DFT results

formula  space group  case  theory  remark  result
MgCd3Ti4Bi4  Amm2  -  r²SCAN  -  density 8.400 g/cm³; mean distance to the nearest neighbour 2.974 Å; lattice constant a 6.192 Å; lattice constant b 6.194 Å; lattice constant c 14.32 Å; mean distance from the Ti site to its 12 nearest neighbours 3.033 Å
AgZrPd2  P63/mmc  -  HSE  -  calculated band gap 0.00 eV
Ru2CuAl6  C2/m  [100] axis strained uniaxially by +1.2%  r²SCAN  -  longest distance from Al to its first shell of neighbours 3.157 Å; mean transverse strain -0.369 %
W5Mn  Cmmm  -  GGA-PBEsol  -  bulk modulus 289 GPa
CuAgGeS3  Cm  biaxially strained by -1.5% in the (001) plane  GGA-PBEsol  -  volume 19.4 Å³/atom
AuS2I  C2221  -  PET-OMat-S+D3(BJ) (machine-learned potential)  without LO-TO splitting  highest zone-center phonon 610 cm-1
CsRbCaFeH6  P3m1  -  LMBJ  -  calculated smallest direct gap 2.967 eV
Hg6Se5Te  P-3m1  -  MN12-SX  -  calculated band gap 0.00 eV
SrSnSe3  Pm-3m  -  HSE  -  calculated band gap 0.00 eV
BaPdSb  P63/mmc  -  PET-OMat-S (machine-learned potential)  -  volume 30.7 Å³/atom
Mg2ErMn6Ni3  P-1  -  GGA-PBE  -  lattice constant a 4.886 Å; lattice constant b 4.953 Å; lattice constant c 8.690 Å
Y8Pd  P-62m  biaxially strained by -2.4% in the (0001) plane  DFT-LDA  -  density of states within about 0.2 eV of the Fermi level 1.251 states/eV per atom
Cu3AgCd2Si2Se4Te4  C2  -  PBEsol+D3(BJ)  doubtful: it includes the strain energy of another functional's geometry  formation energy -0.13 eV/atom
Pd5SnTe2  I4/mmm  biaxially strained by +2% in the (001) plane  r²SCAN+D3(BJ)  -  volume 20.0 Å³/atom
Sc8Fe3RuPd4  I4/mmm  [001] axis strained uniaxially by +0.5%  GGA-PBEsol  -  volume 16.1 Å³/atom
Al2Ti2O7  C2/c  uniaxial ε_[001] = +2.25%, ε_⊥ = 0  r²SCAN  -  mean distance to the nearest neighbour 1.793 Å; shortest distance from O to its first shell of neighbours 1.761 Å; longest distance from O to its first shell of neighbours 1.972 Å